DFT results

formula	space group	method	remark	mixing enthalpy with respect to Fm$\bar{3}$m Li$_{2}$NaPb and Fm$\bar{3}$m Li$_{2}$NaHg [meV/atom]
Li$_{4}$Na$_{2}$HgPb	P4/mmm, tetragonal	RPBE	doubtful: it includes the strain energy of another functional's geometry	5.600